With RPBE, we obtain for Sc replacing Al at the Σ11(113)[1-10] symmetric tilt GB of L1_2-Al3Sc (Γ = 1/1.11 nm⁻² (antisite atoms)) (remark: not checked against measurements) an energy change on moving the solute from a substitutional site in bulk Al3Sc to the most stable segregation site of -0.51 eV.